Computed values

Formula  Case  Functional  Remark  Result
gas-phase protolysis Ru(Me-amd)2(CO)2 + (CH3)2NNH2 → Ru(CH3N(CH3)NH)(Me-amd)(CO)2 + HMe-amd  HMe-amd: N,N'-dimethylacetamidine, Me-amd: N,N'-dimethylacetamidinate  transition-state theory with Eckart tunneling on PW6B95-D3(BJ)//ωB97X-D3(BJ)  the same calculation in ωB97M-V missed its lab check on rates; overstated, as the saddle lies below the reactants  log10 rate constant (cm3 molecule-1 s-1, 100 °C, high-P limit) -16.4; log10 rate constant (cm3 molecule-1 s-1, 200 °C, high-P limit) -15.4; log10 rate constant (cm3 molecule-1 s-1, 300 °C, high-P limit) -15.5; log10 rate constant (cm3 molecule-1 s-1, 400 °C, high-P limit) -15.6
gas-phase silylation reaction SiBr₄ + SiH₂Cl₂ → SiHCl₂SiBr₃ + HBr  -  transition-state theory with Eckart tunneling on PW6B95-D3(BJ)//ωB97X-D3(BJ)  not checked against measurements  log10 rate constant (cm3 molecule-1 s-1, 100 °C, high-P limit) -48.4; log10 rate constant (cm3 molecule-1 s-1, 200 °C, high-P limit) -41.2; log10 rate constant (cm3 molecule-1 s-1, 300 °C, high-P limit) -36.4; log10 rate constant (cm3 molecule-1 s-1, 400 °C, high-P limit) -33.1
the gas-phase reaction HfCpCl3 + Si(NH2)(OSiH3)3 → Hf(NHSi(OSiH3)3)CpCl2 + HCl  second reactant: a molecular model of an amino group on oxide; surface modeled: silicon oxynitride  transition-state theory with Eckart tunneling on PW6B95-D3(BJ)//ωB97X-D3(BJ)  not checked against measurements; another of the model's groups binds in the highest saddle, which may lie too low  log10 rate constant (cm3 molecule-1 s-1, 100 °C, high-P limit) -22.6; log10 rate constant (cm3 molecule-1 s-1, 200 °C, high-P limit) -21.8; log10 rate constant (cm3 molecule-1 s-1, 300 °C, high-P limit) -21.3; log10 rate constant (cm3 molecule-1 s-1, 400 °C, high-P limit) -20.9
the gas-phase protolysis Ti(OH)2Cl2 + H2O → Ti(OH)3Cl + HCl  -  transition-state theory with Eckart tunneling on PBE0-D3(BJ)//ωB97X-D3(BJ)  the same calculation in ωB97M-V missed its lab check on rates  log10 rate constant (cm3 molecule-1 s-1, 100 °C, high-P limit) -17.0; log10 rate constant (cm3 molecule-1 s-1, 200 °C, high-P limit) -16.2; log10 rate constant (cm3 molecule-1 s-1, 300 °C, high-P limit) -15.7; log10 rate constant (cm3 molecule-1 s-1, 400 °C, high-P limit) -15.3
protolytic elimination of HBr from BBr(OH)₂ + H₂O to form B(OH)₃ in the gas phase  -  transition-state theory with Eckart tunneling on r2SCAN-D4//ωB97X-D3(BJ)  the same calculation in ωB97M-V missed its lab check on rates  log10 rate constant (cm3 molecule-1 s-1, 100 °C, high-P limit) -16.7; log10 rate constant (cm3 molecule-1 s-1, 200 °C, high-P limit) -16.0; log10 rate constant (cm3 molecule-1 s-1, 300 °C, high-P limit) -15.4; log10 rate constant (cm3 molecule-1 s-1, 400 °C, high-P limit) -15.0
vapor-phase ligand metathesis of Mo(CH₃)F₅ with Al(CH₃)₃ giving Mo(CH₃)₂F₄ and Al(CH₃)₂F  -  transition-state theory with Eckart tunneling on r2SCAN-D4//ωB97X-D3(BJ) (ωB97X-V for some structures)  not checked against measurements; overstated, as the saddle lies below the reactants  log10 rate constant (cm3 molecule-1 s-1, 100 °C, high-P limit) -9.7; log10 rate constant (cm3 molecule-1 s-1, 200 °C, high-P limit) -10.6; log10 rate constant (cm3 molecule-1 s-1, 300 °C, high-P limit) -11.3; log10 rate constant (cm3 molecule-1 s-1, 400 °C, high-P limit) -11.9
protolytic elimination of HCl from BCl₂OCH₃ + CH₃OH to form BCl(OCH₃)₂ in the gas phase  -  transition-state theory with Eckart tunneling on r2SCAN-D4//ωB97X-D3(BJ)  the same calculation in ωB97M-V missed its lab check on rates  log10 rate constant (cm3 molecule-1 s-1, 100 °C, high-P limit) -16.5; log10 rate constant (cm3 molecule-1 s-1, 200 °C, high-P limit) -16.2; log10 rate constant (cm3 molecule-1 s-1, 300 °C, high-P limit) -15.9; log10 rate constant (cm3 molecule-1 s-1, 400 °C, high-P limit) -15.6
gas-phase silylation MoH2Cp2 + Si2Cl6 → MoH(SiCl3)Cp2 + SiHCl3  -  transition-state theory with Eckart tunneling on r2SCAN-D4//ωB97X-D3(BJ)  not checked against measurements; part of the path wasn't followed, so the barrier may be higher  log10 rate constant (cm3 molecule-1 s-1, 100 °C, high-P limit) -27.5; log10 rate constant (cm3 molecule-1 s-1, 200 °C, high-P limit) -25.1; log10 rate constant (cm3 molecule-1 s-1, 300 °C, high-P limit) -23.6; log10 rate constant (cm3 molecule-1 s-1, 400 °C, high-P limit) -22.4
protolytic elimination of HCl from W(NH₂)₂Cl₄ + NH₃ to form W(NH₂)₃Cl₃ in the gas phase  -  transition-state theory with Eckart tunneling on PW6B95-D3(BJ)//ωB97X-D3(BJ)  the same calculation in ωB97M-V missed its lab check on rates  log10 rate constant (cm3 molecule-1 s-1, 100 °C, high-P limit) -18.4; log10 rate constant (cm3 molecule-1 s-1, 200 °C, high-P limit) -17.4; log10 rate constant (cm3 molecule-1 s-1, 300 °C, high-P limit) -16.7; log10 rate constant (cm3 molecule-1 s-1, 400 °C, high-P limit) -16.3
homogeneous gas-phase ligand metathesis RhCl₃ + SiH₃N(CH₃)₂ → Rh(N(CH₃)₂)Cl₂ + SiH₃Cl  -  transition-state theory with Eckart tunneling on r2SCAN-D4//ωB97X-D3(BJ)  not checked against measurements; in ωB97M-V at 300 °C it's limited by collisions, so only an upper bound; a ground state's spin is unsure; part of the path wasn't followed, so the barrier may be higher; needs a change of spin, so may be far slower; overstated, as the saddle lies below the reactants  common logarithm of the limiting high-pressure second-order rate constant in cm³/(molecule·s) at 100 °C via the singlet pathway -9.5; common logarithm of the limiting high-pressure second-order rate constant in cm³/(molecule·s) at 200 °C via the singlet pathway -9.5; common logarithm of the limiting high-pressure second-order rate constant in cm³/(molecule·s) at 300 °C via the singlet pathway -9.4; common logarithm of the limiting high-pressure second-order rate constant in cm³/(molecule·s) at 400 °C via the singlet pathway -9.4
homogeneous gas reaction SiH(CH₃)₃ + SiF₂ → CH₃SiH(CH₃)SiF₂CH₃ (bond insertion)  -  transition-state theory with Eckart tunneling on ωB97M-V//ωB97X-D3(BJ)  this method missed its lab check on rates; may be far slower at low pressure  log10 rate constant (cm3 molecule-1 s-1, 100 °C, high-P limit) -34.4; log10 rate constant (cm3 molecule-1 s-1, 200 °C, high-P limit) -30.2; log10 rate constant (cm3 molecule-1 s-1, 300 °C, high-P limit) -27.5; log10 rate constant (cm3 molecule-1 s-1, 400 °C, high-P limit) -25.6
protolytic elimination of HF from MoF₅ + N₂H₄ to form Mo(NH₂NH)F₄ in the gas phase  -  transition-state theory with Eckart tunneling on PBE0-D3(BJ)//ωB97X-D3(BJ)  the same calculation in ωB97M-V missed its lab check on rates; overstated, as the saddle lies below the reactants  log10 rate constant (cm3 molecule-1 s-1, 100 °C, high-P limit) -9.6; log10 rate constant (cm3 molecule-1 s-1, 200 °C, high-P limit) -10.5; log10 rate constant (cm3 molecule-1 s-1, 300 °C, high-P limit) -11.3; log10 rate constant (cm3 molecule-1 s-1, 400 °C, high-P limit) -11.8
gas-phase oxidative addition Pt(CH3)2(cod) + HF → PtH(CH3)2(cod)F  cod: 1,5-cyclooctadiene  transition-state theory with Eckart tunneling on PBE0-D3(BJ)//ωB97X-D3(BJ)  the same calculation in ωB97M-V missed its lab check on rates; a far lower saddle may exist; may be far slower at low pressure  log10 rate constant (cm3 molecule-1 s-1, 100 °C, high-P limit) -37.5; log10 rate constant (cm3 molecule-1 s-1, 200 °C, high-P limit) -32.2; log10 rate constant (cm3 molecule-1 s-1, 300 °C, high-P limit) -28.8; log10 rate constant (cm3 molecule-1 s-1, 400 °C, high-P limit) -26.3
gas-phase oxidative addition of GeH₄ to Ru(CO)₃ to form RuH(GeH₃)(CO)₃  -  transition-state theory with Eckart tunneling on r2SCAN-D4//ωB97X-D3(BJ)  the same calculation in ωB97M-V missed its lab check on rates; in ωB97M-V at 300 °C it's limited by collisions, so only an upper bound; overstated, as the saddle lies below the reactants; may be far slower at low pressure  log10 rate constant (cm3 molecule-1 s-1, 100 °C, high-P limit) -9.5; log10 rate constant (cm3 molecule-1 s-1, 200 °C, high-P limit) -9.5; log10 rate constant (cm3 molecule-1 s-1, 300 °C, high-P limit) -9.4; log10 rate constant (cm3 molecule-1 s-1, 400 °C, high-P limit) -9.4
vapor-phase ligand metathesis of SiF(CH₃)₃ with Al(CH₃)₃ giving Si(CH₃)₄ and Al(CH₃)₂F  -  transition-state theory with Eckart tunneling on PW6B95-D3(BJ)//ωB97X-D3(BJ)  not checked against measurements  log10 rate constant (cm3 molecule-1 s-1, 100 °C, high-P limit) -24.6; log10 rate constant (cm3 molecule-1 s-1, 200 °C, high-P limit) -22.5; log10 rate constant (cm3 molecule-1 s-1, 300 °C, high-P limit) -21.2; log10 rate constant (cm3 molecule-1 s-1, 400 °C, high-P limit) -20.2
protolytic elimination of HCl from Ta(CH₃)₃Cl₂ + N₂H₄ to form Ta(NH₂NH)(CH₃)₃Cl in the gas phase  -  transition-state theory with Eckart tunneling on ωB97M-V//ωB97X-D3(BJ)  this method missed its lab check on rates; one step's saddle wasn't found in DFT  log10 rate constant (cm3 molecule-1 s-1, 100 °C, high-P limit) -15.1; log10 rate constant (cm3 molecule-1 s-1, 200 °C, high-P limit) -15.0; log10 rate constant (cm3 molecule-1 s-1, 300 °C, high-P limit) -14.8; log10 rate constant (cm3 molecule-1 s-1, 400 °C, high-P limit) -14.7